Calculated properties

Within r2SCAN+rVV10 with HSE06 band edges, a film of NaMgF3(010) on InGa3N4(010) [wurtzite (11-20)] is found to have a barrier height for holes going from NaMgF3 to InGa3N4 of -4.02 eV and a barrier height for electrons going from InGa3N4 to NaMgF3 of 3.40 eV.

Within r2SCAN+rVV10 with HSE06 band edges, a film of ZnV2O6(10-1) on hexagonal CdSe(10-10) is found to have a barrier height for holes going from ZnV2O6 to CdSe of -2.52 eV and a barrier height for electrons going from CdSe to ZnV2O6 of -0.393 eV.